Calculated properties

RuSi (space group Pm-3m), vacancy-assisted calcium migration, on the Ru sublattice, in a pair with one Ru vacancy by r2SCAN → calcium Bader net charge in the minimum-energy state 1.11 e, magnetic moment of the calcium atom in the minimum-energy configuration 0 μ_B, relaxation volume Ω_rel of the lowest-energy state 7.0 Å3, minimum Ca-Si distance in the ground state 2.67 Å, minimum Ca-Ru distance in the ground state 2.90 Å
4H-SiC (P63mc) with V on 2.78% of the C sites (1.3×10²¹ cm⁻³), periodic array of neutral dopants, site beside 4 Si (hexagonal), at the undoped r2SCAN lattice, site symmetry m, no spin-orbit coupling by r2SCAN (remark: not checked against measurements; another form is close in energy, and other methods may prefer it) → theoretical mean energy of the lowest minority-spin impurity band in the gap above the valence band edge 0.58 eV, theoretical bottom of the lowest in-gap impurity band (minority spin) above the VBM 0.48 eV, theoretical lowest spin-minority gap impurity band, upper edge above the VBM 0.64 eV, filling of the lowest minority-spin dopant-induced band in the energy gap 100 %, V contribution to the lowest impurity band within the band gap, minority-spin channel 44 %, contribution of the neighbors of V to the lowest minority-spin impurity band in the gap 23 %
gaseous CoCp(PMe3), name: (cyclopentadienyl)(trimethylphosphine)cobalt by r2SCAN-D4//ωB97X-D3(BJ) (remark: not checked against measurements; more diffuse functions might bind the anion more; the ion is at best metastable) → VDE of the anion 0.42 eV
β-Ga2O3, substitutional molybdenum impurity at the gallium site (Mo_{Ga}), at the Ga site with 6 O neighbors (average distance 2.00 Å), spin moment 0 μB in the +3 charge state and 1 μB in the +2 charge state, with the +3 charge state in a metastable structure by HISS (remark: from an extrapolated curve; such barriers missed their lab check, and real ones can be far lower) → height of the crossing point above the initial-state minimum in the configuration coordinate diagram, electron capture at q = +3 1.58 eV
SrO-terminated SrMoO3(001) top electrode / P4mm PbTiO3(001) / SrO-terminated SrRuO3(001) bottom electrode stack in short circuit, 17 cation planes thick, ending in TiO2, cubic perovskite SrRuO3 and cubic perovskite SrMoO3 strained to fit the film, abrupt single-domain model, polarized away from the top interface by r2SCAN+rVV10 (remark: not checked against measurements; carriers spilled into the film in r2SCAN+rVV10, so barriers and fields reflect a pinned band edge, not the interface) → out-of-plane internal field E_int in the film (positive if parallel to the polarization) -3.7 MV/cm
O vacancy near the interface of a SiO2 layer on the polar faces of Al0.25Ga0.75N, 2.7 Å deep in a-SiO2 on N-face Al0.25Ga0.75N (000-1), interface 2, 2 Si neighbours by r2SCAN (remark: one site in one model; includes a wider rearrangement of the stack; not converged with the cell's size; the same calculation in HSE06 missed its lab check) → U_eff = E(q+1) + E(q−1) − 2E(q) at q = +1 -1.70 eV
the reaction Ni(Me-amd)2* + H* → Ni(Me-amd)* + HMe-amd* on Ni/Si-terminated NiSi(111) precovered with 2.6 H per nm², 1.54 nm² cell, HMe-amd: N,N'-dimethylacetamidine, Me-amd: N,N'-dimethylacetamidinate by harmonic transition-state theory on optB88-vdW//rev-vdW-DF2 (remark: the same calculation in rev-vdW-DF2 missed its lab check on clean surfaces' barriers; the layer rearranges into a higher form than its reference, and a lower one may exist; may be too fast, as any rise to the separated fragments isn't counted) → log10(k_f/s⁻¹) at 200 °C, per site at unit coverages 0.6, log10(k_f/s⁻¹) at 300 °C, per site at unit coverages 2.8, log10(k_f/s⁻¹) at 400 °C, per site at unit coverages 4.4
the gas-phase ion-pair formation e⁻ + Mn(CF3)(CO)5 → Mn(CO)5⁺ + CF3⁻ + e⁻ by ωB97M-V//ωB97X-D3(BJ) (remark: not checked against measurements; far from the other functionals) → thermochemical threshold at 0 K 7.93 eV
BiSbTe3 (space group P2/m), substitutional platinum impurity at the bismuth site (Pt_{Bi}), alloy with an ordered atomic arrangement by HSE06 → shortest Pt–Te bond length, q = +1 2.70 Å, off-centre displacement of the Pt atom at charge +1 0.33 Å, shortest Pt–Te bond length, q = -1 2.65 Å, off-centre displacement of the Pt atom at charge -1 0.22 Å
aqueous [Sc(H3SiO4)(OH)(H2O)4]⁺, octahedral, singlet, ligand bound by 1 O, protonated at O ×3; ligand, in any protonation state: silicate by ωB97M-V/SMD//B3LYP-D4 with no outer waters (remark: a structure keeps a stray imaginary mode) → Wiberg bond index (WBI) for Sc–O(ligand) 0.67, WBI of the Sc–O(hydroxide) bond 0.83, smallest Sc–O(water) Wiberg bond index (WBI) 0.27, max. WBI(Sc–OH2) 0.33
amorphous indium gallium zinc oxide with an atomic ratio of In:Ga:Zn = 2:3:1, Ga atom (with a share of the trapped electrons; neighbours O at 1.89, 1.91 and 1.96 Å; nearest metal Ga at 2.49 Å; 2.65 Å from the defect) at interstitial H (charge -1; as a hydroxyl; nearest metals In at 2.3 Å, Ga at 2.5 Å, Ga at 2.6 Å, Ga at 2.7 Å and Zn at 3.0 Å) by r2SCAN ΔSCF (remark: not checked against measurements; a learned potential made the glass; metals trap two of the electrons, and in HSE06 such forms are almost never as stable as charge +1; includes a lasting rearrangement of the glass; without the cell's charged background, about 0.2 eV higher per unit of positive charge) → ΔBE(Ga 2p) relative to the Ga mean in the defect-free film -0.39 eV
outward diffusion of H at the Mo(111) surface, the most weakly bound atom of an adsorbed layer of 15.5 H atoms/nm² (8 per cell), with the others left on the surface, from its most stable site 2.15 to 4.3 Å deep to that up to 2.15 Å deep by RPBE on rescaled rev-vdW-DF2 geometries (remark: not checked against measurements; the saddle leads to a state with another adatom moved) → zero-point-exclusive overall barrier height 0.24 eV
Q³ α-cristobalite SiO2(101) surface (4.9 SiOH nm⁻²), band of the antisymmetric Hf-Cl stretch of Cl bonded to Hf (mixed with the torsion of OH bonded to Si; one mode per cell) at the reacting site before the step O-HfCl3* + H2 → O-HfHCl2* + HCl (earlier: HfCl4 binds at O-H and loses Cl as HCl), lateral cell size 1.6 nm² by HSE06-D3(BJ) (remark: such values missed their lab check in r2SCAN+rVV10; less sure, as it couples to atoms that were held) → harmonic vibrational frequency 364 cm^-1
gas-phase reaction Ru(CO)4(OH2) → Ru(CO)4 + H2O by ωB97M-V//PBE0-D3(BJ) (remark: this method missed its lab check) → free energy change ΔG for the reaction at 298 K, 1 bar -8 kJ/mol
SiH2I2 on Si(100)(2×1) with a single NH2 and a single H on each dimer, the NH2 groups aligned on one side of the row, molecularly adsorbed at 0.85 per nm² by r2SCAN+rVV10 (remark: not checked against measurements; at best metastable, as a reacted form is lower in r2SCAN+rVV10) → binding energy to the surface (negative if bound) -0.57 eV
substitutional Se on the site of a threefold N with three Ga neighbours, near an interface of SiO2 on polar GaN, d = 1.1 Å into GaN, interface 2: N-polar GaN(000-1)/SiO2 by HSE06 (remark: one site in one model; this method missed its lab check) → one third of the trace of the 77Se hyperfine tensor A, atom with the most spin, charge state +1 937.0 MHz
amorphous In-Ga-Zn oxide (In:Ga:Zn = 1:4:1), O atom (bonded to 3 Ga; 3.44 Å from the defect) at an O vacancy (charge 0; the missing O was bonded to 3 Ga; nearest metals Ga at 1.5 Å, Ga at 1.6 Å, Ga at 2.6 Å, Ga at 3.5 Å and Zn at 3.5 Å) by r2SCAN (remark: such values missed their lab check; a learned potential made the glass) → ¹⁷O quadrupolar coupling constant C_Q 5.26 MHz, quadrupole asymmetry parameter η 0.41
bilayer of GaSe-type GaInTe2 (Te-Ga-In-Te from the bottom) on GaSe-type GaInTe2 (Te-In-Ga-Te from the bottom) in AbbA CbbC stacking, site order: bottom to top, uppercase = anion by optB86b-vdW (remark: not checked against measurements) → wavenumber of the rigid-layer shear mode 15.0 cm^-1, ω_LBM (rigid layers) 19.7 cm^-1
GaAs (F-43m) with Sc on 6.25% of the Ga sites (1.4×10²¹ cm⁻³), periodic array of neutral dopants, at the undoped r2SCAN lattice, no spin-orbit coupling by HSE06 on r2SCAN geometries (remark: not checked against measurements) → free-carrier-to-dopant ratio n_free/N_dop (carriers in host bands) 0.00, theoretical bandgap of the undoped material 1.300 eV, theoretical occupied–unoccupied gap of the doped cell on the sampled k-grid 1.591 eV
TaAs (space group I41md), freestanding 0.59 nm thick membrane with (001) surface orientation, made, 4 atomic layers thick, inequivalent surfaces, Ta-terminated top covered by an ordered hydrogen overlayer at 8.4 atoms nm⁻² by r2SCAN (remark: magnetic here, unlike the bulk, perhaps spuriously) → H height above the topmost atom of the film 1.15 Å, shortest H–Ta adsorbate–substrate distance 2.07 Å
NH3(a) + F(a) → NH2(a) + HF(a) step on the Si termination of HfSi(210) (axis lengths b < c < a) by RPBE//rev-vdW-DF2 (remark: not checked against measurements) → ΔE_rxn (species adsorbed separately) 1.81 eV
SiHF3/Rh(100) by rev-vdW-DF2 (remark: this method missed its lab check on binding energies; some starts fell apart, so it may be short-lived) → G_ads (harmonic), 10 Pa, 200 °C 0.88 eV, G_ads (harmonic), 10 Pa, 300 °C 1.10 eV, G_ads (harmonic), 10 Pa, 400 °C 1.31 eV
amorphous indium gallium zinc oxide with an atomic ratio of In:Ga:Zn = 5:1:6, Zn atom (bonded to 5 O; 3.65 Å from the defect) at interstitial H (charge -1; as a hydroxyl; nearest metals Zn at 2.2 Å, Zn at 2.4 Å, In at 2.5 Å, Zn at 2.7 Å and In at 2.7 Å) by r2SCAN (remark: such values missed their lab check; a learned potential made the glass; it may ionize in a larger cell; metals trap two of the electrons, and in HSE06 such forms are almost never as stable as charge +1) → nuclear quadrupole coupling constant C_Q of ⁶⁷Zn 25.2 MHz, quadrupole asymmetry parameter η 0.38
amorphous phase of GeO2, reaction Ge-O + HBr → Ge-Br + H-O of one molecule with one Ge-O bond, attack on Ge bonded to 4 O, cleaving one 1.74 Å bond to O that bridges 2 Ge at 136°, site chosen for low product energy by rev-vdW-DF2 on r2SCAN+rVV10 geometries (remark: the same calculation in r2SCAN+rVV10 missed its lab check on reaction energies; a learned potential made the glass; the attacked bond doesn't fully break) → net reaction energy E_rxn (reference: molecule in vacuum and empty glass matrix, negative values favorable) -1.05 eV
Pd2Si (space group P-62m), Mn migration by the vacancy mechanism, on Pd's site, paired with a vacancy of Pd by r2SCAN (remark: this method missed its lab check) → Q at fixed vacancy concentration 1.10 eV
6-atom Nb nanocluster on adsorbate-free beta-Si3N4(0001), lowest-energy 3D or upright configuration by r2SCAN+rVV10 (remark: an atom lies within the surface; the surface is metastable, as it has a lower form) → shortest Nb-Nb distance in the cluster 2.47 Å, closest contact with a surface N atom 2.06 Å, Q_Bader of the cluster 4.81 e, Hirshfeld net spin population N↑ − N↓ of the cluster 1.5 μ_B, metal–support adhesion energy of the whole cluster, with the free cluster held in its adsorbed shape (positive if bound) 22.33 eV
conversion of Ru(cyclo[CCHCHCHCH])* to Ru* and cyclo[CCHCHCHCH]* on RuAl(110) with both Al and Ru in the terminating layer by harmonic transition-state theory on RPBE//rev-vdW-DF2 (remark: no saddle, and the path may rise further) → log10 of the reverse rate constant in s⁻¹ at 300 °C, per site at unit coverages 6.0
gas-phase dissociative electron attachment e⁻ + CuCp(C2H4) → Cu(C2H4)⁻ (as loosely held pieces) + Cp by CCSD(T)//ωB97X-D3(BJ) (remark: not checked against measurements) → thermochemical threshold at 0 K 3.20 eV
regular Si-Si bond with added Cl near the interface of Si4O5N2 on Si(001), located in Si, interface 1 at a distance of 1.0 Å by r2SCAN (remark: one site in one model; shallow levels aren't counted; the passivant doesn't stay bonded at the defect) → most stable defect charge state with the Fermi energy at the top of the silicon valence band 1 e, stable defect charge at the n-type limit of the Si gap (E_F = E_CBM) -1 e
(-111) surface of HfF4, reaction Hf* + 4 F* + 3 HCl(g) → Hf vacancy + HfFCl3(g) + 3 HF(g) at a top Hf atom (originally bonded to 6 F), lateral cell area of 1.78 nm² by r2SCAN+rVV10 (remark: this method missed its lab check on which materials etch) → ΔE_overall per atom removed 3.52 eV
clean monoclinic HfO2(-111) surface, C atom (in C11H10Co2O5; bonded to O and Co, and to Hf of the surface) of the adsorbed product of the step CCTBA → CO* + C11H10Co2O5* (CCTBA dissociates at its Co-C bond), θ = 0.76 nm⁻² by PBEsol ΔSCF on r2SCAN+rVV10 geometries (remark: its lab check passed, but had no case like this; the product may have lower forms; less sure, as electrons probably drifted into a level that the hole pulls down) → C 1s binding energy (referenced to the vacuum level of the adsorbate-free surface, calibrated to one measured line) 292.33 eV
the gas-phase dissociative electron attachment e⁻ + Mg(NHMe)(NEtMe) → Mg(NEtMe) + NHMe⁻ by r2SCAN-D4//ωB97X-D3(BJ) (remark: not checked against measurements) → thermochemical threshold at 0 K 2.65 eV